DFT results

MACE-MPA-0 (machine-learned potential) gives a (11-20)-oriented surface of Mg2PCl (P-6m2) (13.4 Å thick) a surface energy per unit area of 0.2 J m-2.
MACE-MPA-0 (machine-learned potential) gives a neutral S vacancy (site 4 of 4) in NbW2SnS8 (P-6m2) (36-atom cell, from the pure elements) (remark: doubtful: it includes the strain energy of another functional's geometry) a defect formation enthalpy ΔH_f of -1.0 eV.
As measured, GaTe (C2/m) has an ionisation energy of 4.95 eV. HSE06@PBE predicts that a sheet of ε-GaTe (1L nanosheet) has an E_vac − E_VBM of 5.6 eV.
rev-vdW-DF2 predicts that neutral In_{Ga} (site 1 of 2) in ordered In0.5GaAl0.5S3 (R3) (pure-element reservoirs, 30-atom supercell) (remark: doubtful: it includes the strain energy of another functional's geometry) has a defect formation enthalpy ΔH_f of 0.4 eV.
PBE predicts that Hf2CN (R-3m) has a DOS within ~0.4 eV of E_F of 0.214 states/eV per atom.
r2SCAN predicts that Sb_{Ge} (site 3 of 3) in ordered Si0.5Ge0.5 (C2/m) (16.7% Sb-doped) has a lattice parameter a of 17.30 angstrom, a lattice constant b of 3.965 angstrom, a c lattice constant of 7.977 angstrom, an average distance from the dopant site to its 4 nearest neighbors of 2.606 angstrom and a relative change in volume per atom of 4.176 %.
PBEsol predicts that a (100)-oriented surface of palladium platinum germanide (PdPtGe2) (Pmn21) (7.3 Å thick) has a WF of 4.7 eV.
PET-OMAD-S (machine-learned potential) gives In substituting for Al in CuPt-ordered GaAlAs2 (R3m) (1 in 7) an energy of substitution of 0.5 eV.
HSEsol gives a (010)-oriented surface of ordered In0.75Ga0.25N (Cm) (3.4 Å thick) a calculated smallest valence-to-conduction band gap at the same k-point of 2.368 eV.
PBE+D3(BJ) gives ordered Ga2Se0.5STe1.5 (Cm) a mean atomic volume of 23 Å^3/atom.
PBEsol predicts that CaSrO4 (I422) has a mean atomic volume of 12 Å^3/atom.
HSE06@PBE gives a sheet of Mo2Te3S (Cm) (2 layers) (remark: doubtful) an EA of 3.3 eV.
PBE gives P_{Te} (6-fold site) in a sheet of SnSb2Te4 (25% P-doped) a WF of 4.9 eV.
PBEsol gives Si_{C} (site 2 of 3) in Zr8C3N5 (Cm) (1/9 substitution) a DOS within ~0.4 eV of E_F of 0.285 states/eV per atom.
PBE gives the (010) surface of Nb2SnS (Imm2) (7.1 Å film) a DOS within ~0.2 eV of E_F of 0.938 states/eV per atom.
MACE-MPA-0 (machine-learned potential) gives a (110)-oriented surface of lanthanum oxide (LaO) (Fm-3m) (5.4 Å thick) a surface energy per unit area of 1.3 J m-2.
PBE gives a (110)-oriented surface of ruthenium zinc silicide (Ru2ZnSi) (P4/mmm) (6.2 Å thick) (remark: doubtful: it includes the strain energy of another functional's geometry) a surface energy per unit area of 1.8 J m-2.
rSCAN gives C15 MgZn2 (remark: doubtful) a DOS within ~0.4 eV of E_F of 0.266 states/eV per atom.
PBE predicts that the (11-20) surface of VSe (P63/mmc) (5.5 Å film) (remark: not the ground state) has a surface energy per unit area of 0.7 J m-2.
PBEsol predicts that neutral V_{P} (next to 4 In) in ordered In0.5Al0.5P (P-4m2) (referenced to the elemental phases, 32 atoms per supercell, biaxial ε_∥ = -1% in (001)) has a defect formation enthalpy ΔH_f of 2.4 eV.
LDA gives a (010)-oriented surface of ordered Ge0.5Si0.5O2 (P21/c) (8.7 Å thick) (remark: doubtful: it includes the strain energy of another functional's geometry) a surface energy per unit area of 1.4 J m-2.
r2SCAN predicts that a (100)-oriented surface of yttrium boride (YB4) (P4/mbm) (10.5 Å thick) has a DOS within ~0.2 eV of E_F of 0.219 states/eV per atom.
PET-MAD-S 1.6 (machine-learned potential) predicts that Ga3Al2As4Sb (R3m) has a bulk modulus of 61 GPa.
HSE06@PBE gives ordered Hf0.5Zr0.5Cl4 (P2) a calculated energy band gap of 5.2 eV.